GeAsSe (space group Pnna, #52), $\mathrm{B_{i}}$ center
functional: r²SCAN+rVV10
remark: the guest may have taken a host atom's site
Bader charge on B for defect charge state q = +1: 0.41 e

alpha-tin(II) oxide, $\mathrm{B_{i}}$ center
functional: r²SCAN+rVV10
Bader charge on B for defect charge state q = +1: 1.42 e

cubic strontium titanium trioxide (space group Pm-3m, #221), $\mathrm{B_{Ti}}$ center
functional: DFT (r2SCAN)
Bader charge on B for defect charge state q = +3: 2.41 e
Bader charge on B for defect charge state q = -1: 2.40 e

germanium-I, $\mathrm{B_{i}}$ center
functional: DFT (r2SCAN)
remark: the guest may have taken a host atom's site
Bader charge on B for defect charge state q = +1: -0.48 e